PBEsol+D3(BJ) gives K3Ag2AuAs2 (C2/m) (remark: doubtful: it includes the strain energy of another functional's geometry) an energy of mixing from K3Au3As2 and K3Ag3As2 in the R-3m structure of -8.227 meV/atom.